DFT results

With HSE06, we obtain for the (11-20) face of Y2CF2 (P-3m1, No. 164) (t_film = 7.3 Å) a specific surface energy of 1.47 J m-2.